Simulation summary

La2Pt3 (Immm) was studied in r2SCAN, where its unscreened plasma energy of the conduction electrons equals 4.39 eV, its smallest principal Drude plasma energy ħω_p equals 3.65 eV, its lowest plasmon energy ħω_pl equals 11.24 eV, its solar absorptance α_s (opaque) equals 48 %, its luminous transmittance of a 10 nm thick film equals 32 % and its hyperbolic bandwidth equals 0.00 eV.
Within r2SCAN, Mg5Pt6Sn (Cmmm) is found to have an unscreened plasma energy of the conduction electrons of 6.31 eV, a smallest principal Drude plasma energy ħω_p of 5.23 eV, a lowest plasmon energy ħω_pl of 17.36 eV, a plasmonic quality factor −ε_1/ε_2 at 633 nm of 0.42, a solar absorptance α_s (opaque) of 33 % and a luminous transmittance of a 10 nm thick film of 29 %.
Sr2Pd6Ge (#12) was studied in r2SCAN, where its unscreened plasma energy of the conduction electrons equals 3.50 eV, its smallest principal Drude plasma energy ħω_p equals 3.14 eV, its plasmonic quality factor −ε_1/ε_2 at 633 nm equals 0.24, its solar absorptance α_s (opaque) equals 42 %, its luminous transmittance of a 10 nm thick film equals 32 % and its hyperbolic bandwidth equals 0.00 eV.
LaIr2Zn2 (#123) was studied in r2SCAN, where its unscreened plasma energy of the conduction electrons equals 4.09 eV, its smallest principal Drude plasma energy ħω_p equals 3.64 eV, its lowest plasmon energy ħω_pl equals 13.16 eV, its plasmonic quality factor −ε_1/ε_2 at 633 nm equals 0.27, its solar absorptance α_s (opaque) equals 40 % and its luminous transmittance of a 10 nm thick film equals 22 %.
CaIr3Sn7 (#167) was studied in r2SCAN, where its unscreened plasma energy of the conduction electrons equals 2.71 eV, its smallest principal Drude plasma energy ħω_p equals 1.84 eV, its lowest plasmon energy ħω_pl equals 15.39 eV, its solar absorptance α_s (opaque) equals 48 %, its luminous transmittance of a 10 nm thick film equals 20 % and its hyperbolic bandwidth equals 0.00 eV.
ZrIrSn (#189) was studied in r2SCAN, where its unscreened plasma energy of the conduction electrons equals 2.82 eV, its smallest principal Drude plasma energy ħω_p equals 0.81 eV, its lowest plasmon energy ħω_pl equals 17.27 eV, its solar absorptance α_s (opaque) equals 49 %, its luminous transmittance of a 10 nm thick film equals 19 % and its hyperbolic bandwidth equals 0.45 eV.
Within r2SCAN, Ca3PtAl3Si2 (#189) is found to have an unscreened plasma energy of the conduction electrons of 3.31 eV, a smallest principal Drude plasma energy ħω_p of 2.83 eV, a lowest plasmon energy ħω_pl of 14.07 eV, a solar absorptance α_s (opaque) of 50 %, a luminous transmittance of a 10 nm thick film of 22 % and a hyperbolic bandwidth of 0.00 eV.
Within r2SCAN, V4SiC2 (#63) is found to have an unscreened plasma energy of the conduction electrons of 2.62 eV, a smallest principal Drude plasma energy ħω_p of 2.52 eV, a lowest plasmon energy ħω_pl of 22.71 eV, a plasmonic quality factor −ε_1/ε_2 at 633 nm of 0.04, a solar absorptance α_s (opaque) of 42 % and a luminous transmittance of a 10 nm thick film of 24 %.
BaBiAs2 (#12) was studied in r2SCAN+rVV10, where its unscreened plasma energy of the conduction electrons equals 1.50 eV, its smallest principal Drude plasma energy ħω_p equals 0.88 eV, its lowest plasmon energy ħω_pl equals 12.21 eV, its solar absorptance α_s (opaque) equals 56 %, its luminous transmittance of a 10 nm thick film equals 28 % and its hyperbolic bandwidth equals 0.00 eV.
Within r2SCAN, HfZr3C2Se2 (P3m1) is found to have an unscreened plasma energy of the conduction electrons of 3.00 eV, a smallest principal Drude plasma energy ħω_p of 2.30 eV, a lowest plasmon energy ħω_pl of 20.55 eV, a plasmonic quality factor −ε_1/ε_2 at 633 nm of 0.12, a solar absorptance α_s (opaque) of 49 % and a luminous transmittance of a 10 nm thick film of 43 %.
Within r2SCAN, YNiGe3 (#65) is found to have an unscreened plasma energy of the conduction electrons of 4.15 eV, a smallest principal Drude plasma energy ħω_p of 2.50 eV, a lowest plasmon energy ħω_pl of 16.58 eV, a solar absorptance α_s (opaque) of 44 %, a luminous transmittance of a 10 nm thick film of 22 % and a hyperbolic bandwidth of 0.00 eV.
ScZrGa3 (#63) was studied in r2SCAN, where its unscreened plasma energy of the conduction electrons equals 4.22 eV, its smallest principal Drude plasma energy ħω_p equals 2.86 eV, its lowest plasmon energy ħω_pl equals 15.73 eV, its solar absorptance α_s (opaque) equals 46 %, its luminous transmittance of a 10 nm thick film equals 24 % and its hyperbolic bandwidth equals 0.00 eV.